First-principles data

A C atom (in C5H8O2; bonded to H and 2 C) of reacted acetylacetone (enol) (turned into C6H11O2 (with CH3 from the slab, on Si)) on amorphous SiO2 (OSiMe3: 2.1 nm⁻², OH: 2.1 nm⁻²) (coverage 0.69 × 10¹⁴ cm⁻²) was studied in PBEsol ΔSCF on r²SCAN+rVV10 geometries (remark: not checked against measurements; one small patch, and a learned potential made the glass; the surface is metastable, as it has a lower form; other products may be lower), where its core-level C 1s binding-energy shift (relative to C bonded to H and 2 C in gaseous Hacac) equals -1.45 eV.

Within r²SCAN ΔSCF on r²SCAN+rVV10 geometries, a C atom (in C6H15HfN2; bonded to 3 H and N; one of 2 alike) of the adsorbed product of the step O-Hf(NEtMe)3* → O-Hf(NEtMe)(NMeCHMe)* + HNEtMe (earlier: Hf(NEtMe)4 binds at O-H and loses NEtMe as HNEtMe) on hydroxylated (-111) face of monoclinic-phase HfO2 bearing 2.3 terminal and 2.3 bridging OH groups per square nanometer (coverage 0.76 × 10¹⁴ cm⁻²) (remark: not checked against measurements; the product may have lower forms) is found to have a core-level C 1s binding-energy shift (relative to C bonded to 3 H and N in gaseous Hf(NEtMe)4, a mean over 4 such atoms) of -0.23 eV, an initial-state part of the C 1s shift (relative to C bonded to 3 H and N in gaseous Hf(NEtMe)4, a mean over 4 such atoms) of 0.65 eV and a final-state (screening) part of the C 1s shift (relative to C bonded to 3 H and N in gaseous Hf(NEtMe)4, a mean over 4 such atoms) of -0.88 eV.